{"compound": "anatase titania", "space_group": "I4₁/amd, tetragonal", "system": "magnesium on the titanium site paired with nitrogen on the oxygen site, most favourable atomic arrangement for each defect charge", "method": "DD-r2SCAN", "remark": "not checked against measurements", "relaxation volume in charge state 0 [Å³]": 11.8}
{"compound": "pristine (-111) facet of m-ZrO₂", "system": "Cl atom (in ClH2Si; bonded to Si, and to Zr of the surface) of reacted SiH2Cl2 (split into ClH2Si (on O and Zr) and Cl (on Zr)), 0.75 nm⁻² coverage", "method": "r2SCAN ΔSCF on r2SCAN+rVV10 geometries", "remark": "not checked against measurements; other products may be lower", "Cl 2p3/2 binding energy shift relative to Cl bonded to Si in gas-phase SiH₂Cl₂ [eV]": -1.28, "Cl 2p3/2 XPS shift due to initial-state effects, relative to Si-bound Cl in SiH₂Cl₂ vapor [eV]": 0.16, "Cl 2p3/2 final-state shift (screening part only) vs. Si-bonded Cl in SiH₂Cl₂(g) [eV]": -1.44}
{"compound": "the gas-phase reaction In(NMe2)2(OiPr) → In(NMe2)(OiPr) + NMe2", "method": "PBE0-D3(BJ)", "remark": "not checked against measurements", "reaction enthalpy for bond cleavage at 298 K [kJ/mol]": 202.5, "ΔS_rxn at 298 K and 1 bar [J/(mol K)]": 188}
{"compound": "methylated amorphous SiO₂ with 2.8 × 10¹⁴ Si-CH₃/cm² and 1.4 × 10¹⁴ OH/cm² (SiOCH model)", "system": "reaction [C5H8O2]H* + RuO4 → [C5H8O2]ORuO2(OH)* at a full inhibitor layer of pivalic acid (bound by tBuCOOH + OH* → C5H9O2* + H2O; 0.7 per nm²), supercell area of 1.45 nm²", "method": "HSE06-D3(BJ)//r2SCAN+rVV10", "remark": "not checked against measurements; one patch of a glass that a learned potential made; the slab may have a lower form", "transition-state energy referenced to the reactants at infinite separation [eV]": 0.51, "transition-state energy relative to the adsorbed state [eV]": 1.19, "ΔE, separated reactants → adsorbed products [eV]": -2.12}
{"compound": "Zr (single atom) / free-standing pristine 1L 1H-TaS₂", "method": "r2SCAN+rVV10 on rev-vdW-DF2 geometries", "remark": "not checked against measurements; noisy, as this method makes the sheet falsely magnetic", "penetration barrier through the sheet from the landing site [eV]": 4.20}
{"compound": "a-InZnO (In:Zn = 1:1)", "system": "O atom (bonded to 4 In; 3.85 Å from the defect) at interstitial H (charge -1; as H on metal; nearest metals In at 1.7 Å, In at 1.9 Å, In at 2.7 Å, In at 2.8 Å and In at 3.4 Å)", "method": "r2SCAN", "remark": "not checked against measurements; a learned potential made the glass; usually not the lowest form at this charge; without the cell's charged background, about 0.2 eV higher per unit of positive charge; with the core hole its sign may differ", "initial-state O 1s binding energy relative to the average for oxygen in the defect-free film [eV]": 0.13, "O 1s BE shift (initial state only, same atom, defective minus pristine) [eV]": 0.16}
{"compound": "gas-phase reaction In(nPr)Cl2 → InCl2 + nPr", "method": "a collision-limit estimate on ωB97M(2)//PBE0-D3(BJ)", "remark": "not checked against measurements", "log₁₀ of the upper-bound high-pressure-limit rate coefficient in s⁻¹ at 200 °C": -8.9, "log₁₀ of the upper-bound high-pressure-limit rate coefficient in s⁻¹ at 300 °C": -3.9, "log₁₀ of the upper-bound high-pressure-limit rate coefficient in s⁻¹ at 400 °C": -0.4}
{"compound": "oxygen interstitial close to the amorphous HfO₂/amorphous In₃GaZn₂O₈ interface", "system": "1.8 Å into the amorphous In3GaZn2O8 from interface 1, bonded to 1 Hf + 1 In + 1 O at charge +2, bonded to 2 Hf + 1 Zn at charge -2, Fermi level at the VBM of amorphous In3GaZn2O8, against O2 molecules", "method": "HSE06", "remark": "one site in one model; not checked against measurements", "formation energy for a defect charge of 0 [eV]": 0.76}
{"compound": "wet-etch step in which HCl in water breaks the Si-O bond of the SiO₂ cluster model Si(OH)₂F-OSiH₃", "system": "direct mechanism with no adduct intermediate, 3 additional explicit waters, preformed etchant complex at 1 mol/L", "method": "DLPNO-CCSD(T)/CBS//B3LYP-D4 plus ωB97M-V/SMD solvation", "remark": "this method missed its lab check", "Gibbs energy of activation at 25 °C taken as the largest increase from the reactants or any preceding minimum [kJ/mol]": 86.4, "lg(k/s⁻¹) per bond from Eyring theory at 25 °C and c(preassociated etchant) = 1 mol/L": -2.3}
{"compound": "otherwise hydrogen-terminated Ge(110) surface", "system": "reaction Si3H8(g) → SiH(SiH3)2* + H* (dissociative adsorption) at two bonded surface atoms (bare Ge and bare Ge), surface supercell of 1.36 nm²", "method": "rev-vdW-DF2//r2SCAN+rVV10", "remark": "r2SCAN+rVV10 missed its lab check on barriers", "forward reaction barrier from the adsorbed state [eV]": 0.79, "apparent barrier referenced to separated reactants [eV]": 0.31, "activation energy of the reverse reaction [eV]": 1.73, "overall activation energy, largest rise from any state to a later one [eV]": 0.79}
{"compound": "gaseous IrF2Cl", "system": "name: chlorodifluoroiridium", "method": "ωB97M-V//ωB97X-D3(BJ)", "remark": "a ground state's spin is unsure", "positive-ion energy change on relaxing from the neutral's geometry [eV]": -0.13, "ΔE for anion relaxation from the neutral equilibrium structure [eV]": -0.37}
{"compound": "monoclinic hafnium dioxide", "system": "carbon on the oxygen site paired with nitrogen on the oxygen site, charge +3, at a 3-fold site of O, C1 symmetry, local vibrational mode: the only one, mainly a stretch of N-C", "method": "r2SCAN", "remark": "its lab check passed, but had no case like this", "Δω_harm (¹⁴N → ¹⁵N at the defect N) [1/cm]": -31.4, "¹²C→¹³C isotope shift of the harmonic frequency for the defect's C atom [1/cm]": -44.0}
{"compound": "δ-titanium mononitride", "system": "hydrogen interstitial migration, path: the lowest for long-range travel", "method": "r2SCAN", "remark": "not checked against measurements", "Em [eV]": 0.44}
{"compound": "wurtzite ZnO(0001) hydroxylated with 5.6 bridging OH per nm², after adsorption of 3.7 HCl per nm²", "system": "removal of one surface atom as H2O(g), cell area 1.08 nm²", "method": "r2SCAN+rVV10", "remark": "not checked against measurements; a rebuilt layer, which a real surface needn't reach; an upper bound; the polar slab has an unscreened field", "energy of removal at the most favourable site found, using surface ligands where any are needed [eV]": 1.32}
{"compound": "clean (0001) surface of ruthenium", "system": "reaction Hf(OiPr)4 → C12H27HfO4* + H* (by C-H scission; Hf(OiPr)4 = tetraisopropoxohafnium) at a full inhibitor layer of (dimethylamino)trimethylsilane (bound by SiMe3(NMe2) → SiC5H14N* + ½ H2; 1.9 per nm²), at a gas pressure of 10 Pa, in a 1.57 nm² simulation cell", "method": "transition-state theory on rev-vdW-DF2//r2SCAN+rVV10", "remark": "not checked against measurements; an unconfirmed saddle; the inhibitors move aside, over an unknown barrier; with estimated vibrations", "Arrhenius activation energy Ea with the adsorbed state as initial state, T = 250 °C [eV]": 0.18, "common logarithm of the forward reaction rate coefficient (per second, from the adsorbed state) at 250 °C": 9.7, "base-10 logarithm of the reverse rate coefficient in s⁻¹ at 250 °C": 8.2, "log10 of the probability of reaction per gas-surface collision at 250 °C": -9.4}
{"compound": "Si(110) terminated with 1 ML H (one per top Si atom) and loaded with 1.6 HCl/nm²", "system": "removal of one surface atom as SiCl2(g), cell area 1.25 nm²", "method": "rev-vdW-DF2//r2SCAN+rVV10", "remark": "not checked against measurements; a rebuilt layer, which a real surface needn't reach; an upper bound", "energy of removal at the most favourable site found, using surface ligands where any are needed [eV]": 1.66}
{"compound": "monoclinic P21/c ZrO₂ with 12.5% of the cation sites substituted by Nb and 3.12% left vacant for charge compensation", "system": "fully relaxed, single Zr₂₇Nb₄O₆₄ SQS", "method": "r2SCAN+rVV10", "remark": "not checked against measurements", "ε∞ (mean)": 5.02}
{"compound": "O_N in the TiN(001)/a-SiO₂/TiN(001) stack with 1.7 excess O per nm²", "system": "4.2 Å into the electrode, measured from interface 2, bonded to 6×Ti, 8.6×10¹³/cm²", "method": "r2SCAN", "remark": "one site in one model", "length of the shortest bond formed by the O atom, with Ti [angstrom]": 2.16, "oxygen Bader charge [e]": -1.46}
{"compound": "carbon-doped SiGe (F-43m) with a dopant concentration of 2.2×10²⁰ atoms/cm³ (0.926% of the silicon replaced)", "system": "ordered alloy, neutral dopants in a periodic supercell, undoped r2SCAN lattice parameters, -43m site symmetry", "method": "r2SCAN", "remark": "not checked against measurements", "mean C nearest-neighbour bond length [angstrom]": 2.100, "displacement Δr of C relative to the host lattice site [angstrom]": 0.00, "average distance from the original host atom to its nearest neighbors before substitution [angstrom]": 2.402}
{"compound": "Si substituting for Co at the coincidence interface of B20 CoSi(001) with O-terminated α-quartz SiO2(0001)", "system": "substituting for Co 1.3 Å from the interface plane, one antisite atom per 1.54 nm², matched at 8:7 surface cells, rotated by 0°, SiO2 strained by 2.9% and 1.8%", "method": "r2SCAN", "remark": "not checked against measurements; an idealized interface, with no sites tried inside the SiO2; the partner has distorted; the host has moments that may be an artifact; the interface was relaxed in a higher electronic state", "segregation energy relative to a substitutional site in bulk CoSi (negative = favorable segregation) [eV]": -2.77}
{"compound": "single H substituting for one O in amorphous Ga–Zn oxide of composition Ga:Zn = 1:1", "system": "charge: 0, H–Ga bond: 1.69 Å, H–Zn bond: 1.83 Å, nearest O to H: 2.60 Å", "method": "r2SCAN", "remark": "a learned potential made the glass", "net Bader charge of H [e]": -0.45}
{"compound": "CCHCHCC adsorbed on Ir(211)", "method": "r2SCAN+rVV10//rev-vdW-DF2", "remark": "the same calculation in rev-vdW-DF2 missed its lab check", "formation energy w.r.t. CH₄(g) + H₂(g) [eV]": 5.47}
{"compound": "amorphous indium gallium zinc oxide with an atomic ratio of In:Ga:Zn = 1:1:2", "system": "O atom (bonded to 2 In and 1 Ga; 2.83 Å from the defect) at interstitial H (charge -1; as H on metal; nearest metals Ga at 1.6 Å, Zn at 2.1 Å, Ga at 2.6 Å, Zn at 2.7 Å and Ga at 3.1 Å)", "method": "r2SCAN", "remark": "not checked against measurements; a learned potential made the glass; usually not the lowest form at this charge; without the cell's charged background, about 0.2 eV higher per unit of positive charge; with the core hole its sign may differ", "initial-state O 1s binding energy relative to the average for oxygen in the defect-free film [eV]": -0.06, "O 1s BE shift (initial state only, same atom, defective minus pristine) [eV]": 0.29}
{"compound": "gas-phase dissociation SiH2Me⁻ → SiH2 + CH3⁻", "method": "ωB97M-V//ωB97X-D3(BJ)", "remark": "not checked against measurements", "D(0 K) [eV]": 3.79}